1. MgZnCl4 (P2/m): PBE+D3(BJ) (remark: without LO-TO splitting) ω_max(Γ) 330 cm-1
2. In4BrClI2 (Cm): PBEsol lowest Γ-point phonon frequency excluding acoustic modes (imaginary reported as negative) 22.00 cm-1
3. Al3InGa2N6 (P3m1, no. 156): PBEsol mass per unit volume 5.020 g/cc, average distance from each atom to its closest neighbor 1.926 Å, unit-cell edge length a 3.201 Å, lattice parameter c 15.63 Å, mean distance between the aluminum site and the 4 closest atoms 1.923 Å
4. InGa4AlN6 (P3m1, no. 156), -3% uniaxial strain parallel to [0001]: MS2 electron effective mass m* 0.17 m_e